Calculated properties

Calculations on a substitutional Hf impurity at a lattice site 4.3 Å beneath the (111) surface of Rh with BEEF-vdW on rescaled rev-vdW-DF2 geometries (remark: the same calculation in rev-vdW-DF2 missed its lab check on pure metals) yield a substitution energy of Hf for Rh relative to bulk Hf and bulk Rh of -2.46 eV.

Calculations on F in place of one Si atom in the top plane of the Si/Ti-terminated C54-TiSi2(131) surface (axes a < b < c, F relaxes off the site) with r2SCAN+rVV10 on rescaled rev-vdW-DF2 geometries (remark: the same calculation in rev-vdW-DF2 missed its lab check on pure metals) yield an E_f(F_Si) vs. HF(g) − 0.5 H2(g) and solid Si of -1.75 eV and an energy change on moving the impurity to this site from an equivalent site 4.6 Å below the surface of -3.59 eV.

With RPBE on rescaled rev-vdW-DF2 geometries, we obtain for tantalum incorporated at one Si lattice site 3.1 Å beneath the PtSi(011) surface (Si-terminated) (axes b < a < c) (remark: the same calculation in rev-vdW-DF2 missed its lab check on pure metals) a substitution energy of Ta for Si relative to bulk Ta and bulk Si of 1.44 eV and an energy change on moving the impurity to this site from an equivalent site 5.1 Å below the surface of -0.34 eV.

With BEEF-vdW on rescaled rev-vdW-DF2 geometries, we obtain for one substitutional germanium atom on the molybdenum sublattice 1.7 Å below the hexagonal MoSi2(10-11) surface terminated by silicon (Ge relaxes off the site) (remark: the same calculation in rev-vdW-DF2 missed its lab check on pure metals) a substitution energy of Ge for Mo relative to bulk Ge and bulk Mo of 1.96 eV and an energy change on moving the impurity to this site from an equivalent site 4.6 Å below the surface of -2.79 eV.

Calculations on Ag in place of one Ti atom 4.0 Å below the Al-terminated Al3Ti(110) surface with rev-vdW-DF2 (remark: this method missed its lab check on pure metals) yield a substitution energy of Ag for Ti relative to bulk Ag and bulk Ti of 1.45 eV.

With RPBE on rescaled rev-vdW-DF2 geometries, we obtain for Al in place of one Ru atom 4.2 Å below the Al/Ru-terminated RuAl(110) surface (remark: the same calculation in rev-vdW-DF2 missed its lab check on pure metals) a substitution energy of Al for Ru relative to bulk Al and bulk Ru of 0.27 eV.

Calculations on substitutional Mg at the Ni site 0.3 Å below the Ni/Si-terminated NiSi(111) surface (axes b < a < c, Mg relaxes off the site) with BEEF-vdW on rescaled rev-vdW-DF2 geometries (remark: the same calculation in rev-vdW-DF2 missed its lab check on pure metals) yield a substitution energy of Mg for Ni relative to solid Mg and ferromagnetic bulk Ni of 0.64 eV and an energy change on moving the impurity to this site from an equivalent site 4.0 Å below the surface of -1.77 eV.

Calculations on Ti substituting for one Cu atom at a depth of 1.0 Å in Al-terminated θ-CuAl2(001) with rev-vdW-DF2 (remark: this method missed its lab check on pure metals) yield a substitution energy of Ti for Cu relative to bulk Ti and bulk Cu of 0.64 eV and an energy change on moving the impurity to this site from an equivalent site 3.5 Å below the surface of -0.56 eV.

Calculations on C in place of one Nb atom 4.6 Å below the Nb(110) surface (C relaxes off the site) with BEEF-vdW on rescaled rev-vdW-DF2 geometries (remark: the same calculation in rev-vdW-DF2 missed its lab check on pure metals) yield a ΔE_sub for C replacing Nb, with μ(C) = E(CH4, gas) − 2 E(H2, gas) and μ(Nb) = E(solid Nb) per atom of 3.12 eV.

Calculations on Ru(10-11) with one top-layer Ru atom replaced by O (O relaxes off the site) with r2SCAN+rVV10 on rescaled rev-vdW-DF2 geometries (remark: the same calculation in rev-vdW-DF2 missed its lab check on pure metals) yield a formation energy of substitutional O on the Ru site relative to H2O(g) − H2(g) and Ru(s) of 0.50 eV and an energy change on moving the impurity to this site from an equivalent site 4.4 Å below the surface of -3.37 eV.

Calculations on a substitutional Al impurity at a lattice site 1.4 Å beneath the (100) surface of Mo with r2SCAN+rVV10 on rescaled rev-vdW-DF2 geometries (remark: the same calculation in rev-vdW-DF2 missed its lab check on pure metals) yield a substitution energy of Al for Mo relative to bulk Al and bulk Mo of 0.23 eV and an energy change on moving the impurity to this site from an equivalent site 4.6 Å below the surface of 0.39 eV.

With r2SCAN+rVV10 on rescaled rev-vdW-DF2 geometries, we obtain for a single In-for-Ni substitution 2.1 Å under the mixed Al–Ni termination of NiAl(110) (remark: the same calculation in rev-vdW-DF2 missed its lab check on pure metals; metastable, as a structure with a displaced host atom lies over 1 eV lower) an E_sub (In from InH3(g) − 3/2 H2(g), Ni to FM bulk Ni) of 0.68 eV and an energy change on moving the impurity to this site from an equivalent site 4.2 Å below the surface of -0.59 eV.

Calculations on Ge substituting for one Si atom in the outermost atomic layer of Si-terminated ZrSi2(021) (axes c < a < b) with r2SCAN+rVV10 on rescaled rev-vdW-DF2 geometries (remark: the same calculation in rev-vdW-DF2 missed its lab check on pure metals) yield a substitution energy of Ge for Si relative to bulk Ge and bulk Si of -0.28 eV and an energy change on moving the impurity to this site from an equivalent site 5.6 Å below the surface of -0.40 eV.

Calculations on the δ-Ni2Si(100) slab in which one Si atom 0.6 Å below the Ni-terminated surface is replaced by Ti (axes b < a < c) with RPBE on rescaled rev-vdW-DF2 geometries (remark: the same calculation in rev-vdW-DF2 missed its lab check on pure metals; the clean slab may be magnetic) yield a substitution energy of Ti for Si relative to bulk Ti and bulk Si of 0.92 eV.

Calculations on a single P impurity on a subsurface Ni site 4.0 Å deep in ferromagnetic Ni(111) with RPBE on rescaled rev-vdW-DF2 geometries (remark: the same calculation in rev-vdW-DF2 missed its lab check on pure metals) yield an E_sub (P from PH3(g) − 3/2 H2(g), Ni to FM bulk Ni) of -0.68 eV.

Calculations on carbon incorporated at one Al lattice site 5.3 Å beneath the Al3Ta(110) surface (Al-terminated) (C relaxes off the site) with r2SCAN+rVV10 on rescaled rev-vdW-DF2 geometries (remark: the same calculation in rev-vdW-DF2 missed its lab check on pure metals) yield a ΔE_sub for C replacing Al, with μ(C) = E(CH4, gas) − 2 E(H2, gas) and μ(Al) = E(solid Al) per atom of 4.27 eV.